Calculated properties

Np2O2S [#164]
functional: r²SCAN
O-site Vzz: 0.54 ×10²¹ V/m²
EFG asymmetry parameter η at the O site: 0.95
modulus of the oxygen nuclear quadrupole coupling e²Qq/h: 0.336 MHz
position of the highest-frequency peak in the oxygen NQR spectrum: 0.090 MHz
S-site Vzz: 1.38 ×10²¹ V/m²
EFG asymmetry parameter η at the S site: 0.12

Y5GeSe5 [#12]
functional: r²SCAN+rVV10
Ge-site Vzz: 2.16 ×10²¹ V/m²
EFG asymmetry parameter η at the Ge site: 0.36
modulus of the germanium nuclear quadrupole coupling e²Qq/h: 10.3 MHz
position of the highest-frequency peak in the germanium NQR spectrum: 1.69 MHz

BiNa2Cs4As [#187]
functional: r²SCAN+rVV10
Bi-site Vzz: 0.40 ×10²¹ V/m²
EFG asymmetry parameter η at the Bi site: 0.00
modulus of the bismuth nuclear quadrupole coupling e²Qq/h: 4.03 MHz
position of the highest-frequency peak in the bismuth NQR spectrum: 0.672 MHz
As-site Vzz: -4.19 ×10²¹ V/m²
EFG asymmetry parameter η at the As site: 0.00

SnK2HBr5 [#36]
functional: r²SCAN+rVV10
Sn-site Vzz: -7.17 ×10²¹ V/m²
EFG asymmetry parameter η at the Sn site: 0.28
H-site Vzz: 1.71 ×10²¹ V/m²
EFG asymmetry parameter η at the H site: 0.03
modulus of the hydrogen nuclear quadrupole coupling e²Qq/h: 0.118 MHz
position of the highest-frequency peak in the hydrogen NQR spectrum: 0.089 MHz